Formula, Symmetry, System, Functional, Result
ThMoC2, Pnma, non-spin-polarized, r²SCAN, mass density 10.28 g/cm3; cohesive energy 7.04 eV/atom; density of states at the Fermi level 0.223 per eV per atom
MoHg8As7P8, P1, -, r²SCAN, shear modulus of elasticity 10 GPa; Young's modulus E 25 GPa
Zn5TeSe4, I-4m2, -, HSE, calculated electronic band gap 2.07 eV
GdHg2, P6/mmm, -, r²SCAN, average volume per atom 24.1 Å³/atom
Fe2Co3Si, P-3m1, (10-10) surface, r²SCAN, surface energy σ 2.69 J/m²
Ca2Al3Ge, Cm, (100) face, r²SCAN, surface energy σ 0.77 J/m²
AuCu3-type GdSn3, -, -, r²SCAN, shear modulus of elasticity 20 GPa; Young's modulus E 54 GPa
InAsS3, Cmc21, interstitial oxygen (O_i), "r2SCAN+rVV10, against HSE06's band edges", "acceptor ionisation energy (E_A − E_V) 1.21 eV; deepest defect transition level, from the nearer of the VBM and CBM 0.28 eV"